DFT results

compound; symmetry; system; method; remark; result
Pb2CdS2Se; I4/mmm; -; LDA; -; formation energy from the elements -0.55 eV per atom
La-Pt-Ni-Al compound La2Pt3NiAl4; P-4m2; neutral V_Pt (5-fold site), simulation box of 30 atoms; r2SCAN; -; density of states N(E) averaged over approximately EF ± 0.4 eV 0.690 states/eV per atom
InAl3P2As2(11-20) slab; R3m; 6.0 Å thick layer; MACE-MPA-0+D3(BJ) (machine-learned potential); -; surface energy σ 0.88 J/m²
Pd-Cu-In compound Pd7Cu4In; P-1; (001) face, 19.8 Å thick layer; optPBE-vdW; -; density of states N(E) averaged over approximately EF ± 0.2 eV 0.482 states/eV per atom
yttrium gallium telluride (Y6GaTe5); C2/m; La_Y (site 1 of 2), site fraction 1/18; r2SCAN; -; substitutional energy -0.34 eV
Ba2GeNAs(010) slab; P2_1/m; 10.4 Å thick layer; r2SCAN; -; ionization potential 2.90 eV
Zr3Co2PdAl3; P31m; neutral Al vacancy, 27-atom cell; LDA; -; density of states N(E) averaged over approximately EF ± 0.4 eV 0.667 states/eV per atom
niobium gold carbide (Nb2AuC); R-3m; Cu_Au, site fraction 1/7; r2SCAN; -; density of states N(E) averaged over approximately EF ± 0.4 eV 0.501 states/eV per atom
potassium calcium arsenide (KCaAs); P4/nmm; (100) face, 10.1 Å thick layer; HSE03; -; calculated Eg 1.33 eV
barium gold germanide (Ba2Au6Ge3); P-62m; (10-10) face, 13.6 Å thick layer; PET-OMAD-S (machine-learned potential); -; surface energy σ 0.52 J/m²
barium copper aluminum silicide (BaCuAlSi2); I-4m2; (100) face, 4.3 Å thick layer; LDA; -; work function φ 3.35 eV
Y4RuIr2; R-3m; (10-11) surface, 8.1 Å film; HSEsol; -; calculated Eg 0.00 eV
magnesium manganese gallium nitride (Mg2MnGaN4); Pmn2_1; -; PET-OMat-S (machine-learned potential); without LO-TO splitting; highest-frequency Γ mode without LO–TO splitting 714 cm-1
IrRhNi2Al4; P4/mmm; (110) surface, 8.3 Å film; N12; doubtful: it includes the strain energy of another functional's geometry; surface energy σ 2.00 J/m²
yttrium scandium sulfide (Y4ScS4); I4/m; (101) face, 9.1 Å thick layer; HSE06; -; density of states N(E) averaged over approximately EF ± 0.2 eV 0.494 states/eV per atom
Zr2Ti2BiSb; I4mm; -; r2SCAN; -; "lattice parameter a 4.014 angstrom; c 15.79 angstrom; mass density 7.948 g/cm3; average nearest-neighbor distance ⟨dNN⟩ 2.886 angstrom; shortest interatomic distance 2.838 angstrom"
Ti-Ir-Co compound Ti3IrCo2; P-3m1; Ni_Co (site 2 of 3), site fraction 1/12; PBEsol; -; "lattice parameter a 4.238 angstrom; c 10.41 angstrom; mean dopant–neighbour distance over the 14 closest atoms 2.806 angstrom; atomic volume change ΔΩ/Ω0 0.112 %"
SrLaAuSTe2(010) slab; Cmcm; 21.6 Å thick layer; HISS+SOC; -; E_vac − E_CBM 2.65 eV
Ho-Cu-Pb compound HoCuPb; P6_3mc; -; r2SCAN; -; "density of states N(E) averaged over approximately EF ± 0.2 eV 0.958 states/eV per atom; electron spin polarization in an energy window around EF -86.58 %; largest on-site spin moment 3.864 μB"
Po; Pm-3m; (311) surface, 5.0 Å film; optPBE-vdW; -; density of states N(E) averaged over approximately EF ± 0.2 eV 0.719 states/eV per atom
B20 CoSi; P213; Cd substituting for Si, 1 in 16; GAM; doubtful; substitutional energy 5.17 eV
calcium iridium gold germanide (Ca2Ir3AuGe4); P-4m2; neutral V_Au, simulation box of 40 atoms; HSE12; -; density of states N(E) averaged over approximately EF ± 0.4 eV 0.378 states/eV per atom
SrMg5; P4/mmm; -; r2SCAN; -; density of states N(E) averaged over approximately EF ± 0.4 eV 0.466 states/eV per atom
Mg-Y compound Mg2Y; I4_1/amd; (001) face, 6.9 Å thick layer; SevenNet-0 (machine-learned potential); -; surface energy σ 0.65 J/m²
Ti-Pt-Sn compound TiPt6Sn; P4/mmm; Al_Sn, site fraction 1/4; PBEsol; -; density of states N(E) averaged over approximately EF ± 0.4 eV 0.424 states/eV per atom
K2Ag2TiS4; P1; -; HSE06; -; median optical excitation energy 5.970 eV
lithium bromide (LiBr); P4_2/mnm; Te_Br, site fraction 1/16; DD-r2SCANH; -; "calculated HOMO-LUMO gap 3.476 eV; M_tot per cell 1 μB; largest on-site spin moment 0.597 μB"
MgCdZnSe3; Imm2; (010) surface, 8.3 Å film; PBEsol+D3(BJ); doubtful: it includes the strain energy of another functional's geometry; surface energy σ 0.61 J/m²
cadmium mercury zinc telluride (Cd2HgZn3Te6); P31m; -; LDA; -; cell volume per atom 30.6 Å³ per atom
Pb4SnS4Se; C2; In_Sn, site fraction 1/5; HSE06; doubtful: the cells may differ in a second way, such as a distortion that only some of them made, so their differences needn't come from the stated change; substitutional energy 0.02 eV
BaInAs; Pnma; -; r2SCAN; -; formation energy from the elements -1.01 eV per atom
Zr-Cu-Zn compound ZrCu4Zn; F-43m; neutral V_Zn, simulation box of 24 atoms; r2SCAN+D3(BJ)-ATM; -; density of states N(E) averaged over approximately EF ± 0.4 eV 0.457 states/eV per atom